{"compound": "amorphous oxide of Ga and Zn in the atomic ratio 1:2", "system": "O atom (bonded to 2 Ga and 1 Zn; 3.89 Å from the defect) at interstitial H (charge -1; as a hydroxyl; nearest metals Zn at 2.4 Å, Ga at 2.6 Å, Zn at 2.6 Å, Ga at 2.6 Å and Zn at 3.0 Å)", "method": "r²SCAN", "remark": "not checked against measurements; a learned potential made the glass; metals trap two of the electrons, and in HSE06 such forms are almost never as stable as charge +1; without the cell's charged background, about 0.2 eV higher per unit of positive charge; with the core hole its sign may differ", "initial-state O 1s binding energy relative to the average for oxygen in the defect-free film [eV]": 0.13, "defect-induced initial-state shift in the O 1s binding energy of the same atom [eV]": 0.06}
{"compound": "amorphous oxide of In and Ga in the atomic ratio 1:2", "system": "O atom (bonded to 3 Ga; 3.88 Å from the defect) at an O vacancy holding one H (charge -1; as H on metal; the missing O was bonded to 1 In and 3 Ga; nearest metals Ga at 1.4 Å, Ga at 2.0 Å, Ga at 2.3 Å, In at 3.1 Å and Ga at 3.3 Å)", "method": "r²SCAN", "remark": "not checked against measurements; a learned potential made the glass; metals trap two of the electrons, and in HSE06 such forms are almost never as stable as charge +1; without the cell's charged background, about 0.2 eV higher per unit of positive charge; with the core hole its sign may differ", "initial-state O 1s binding energy relative to the average for oxygen in the defect-free film [eV]": -0.18, "defect-induced initial-state shift in the O 1s binding energy of the same atom [eV]": -0.10}
{"compound": "In-Ga-Zn oxide (amorphous, 1:4:1 metal atomic ratio)", "system": "O atom (neighbours Ga at 1.80 Å (which has 4 O), Ga at 1.83 Å (5 O); 2.92 Å from the defect) at an O vacancy holding one H (charge -1; as H on metal; the missing O was bonded to 3 Ga; nearest metals Ga at 1.7 Å, Ga at 1.7 Å, Ga at 1.7 Å, Ga at 3.5 Å and Ga at 3.7 Å)", "method": "r²SCAN", "remark": "not checked against measurements; a learned potential made the glass; metals trap two of the electrons, and in HSE06 such forms are almost never as stable as charge +1; without the cell's charged background, about 0.2 eV higher per unit of positive charge; with the core hole its sign may differ", "initial-state O 1s binding energy relative to the average for oxygen in the defect-free film [eV]": -1.20, "defect-induced initial-state shift in the O 1s binding energy of the same atom [eV]": -0.86}
{"compound": "amorphous oxide of Ga and Zn in the atomic ratio 1:1", "system": "O atom (bonded to 1 Ga and 3 Zn; 3.39 Å from the defect) at an O vacancy (charge +2; the missing O was bonded to 1 Ga and 2 Zn; nearest metals Zn at 1.9 Å, Ga at 2.4 Å, Zn at 2.4 Å, Ga at 2.7 Å and Zn at 2.8 Å)", "method": "r²SCAN", "remark": "not checked against measurements; a learned potential made the glass; without the cell's charged background, about 0.2 eV higher per unit of positive charge; with the core hole its sign may differ", "initial-state O 1s binding energy relative to the average for oxygen in the defect-free film [eV]": 0.31, "defect-induced initial-state shift in the O 1s binding energy of the same atom [eV]": 0.15}